PBE0-D3(BJ)//ωB97X-D3(BJ) predicts that the gas-phase dissociative electron attachment e⁻ + Ag(MeCp) → Ag + MeCp⁻ (remark: not checked against measurements) has a 0 K thermochemical threshold energy of -0.21 eV.
PBE0-D3(BJ)//ωB97X-D3(BJ) predicts that the gas-phase dissociative electron attachment e⁻ + WHF4 → WF4⁻ + H (remark: not checked against measurements) has a 0 K thermochemical threshold energy of 0.38 eV.
r²SCAN-D4//ωB97X-D3(BJ) predicts that dissociative electron ionisation of an isolated CrOCl molecule giving neutral CrO, Cl⁺ and 2 outgoing electrons (remark: not checked against measurements) has a 0 K thermochemical threshold energy of 17.42 eV.
CCSD(T)//ωB97X-D3(BJ) gives the gas-phase dissociative ionization e⁻ + SiI(OMe)2 → SiI(OMe)⁺ + OCH3 + 2 e⁻ (remark: not checked against measurements) a 0 K thermochemical threshold energy of 11.65 eV.